DFT results

Crystal  Space group  Functional  Computed widest gap near the Fermi level [eV]  Computed gap between filled and empty levels [eV]
KPt2Se3  R-3m  HSE06  1.629  1.629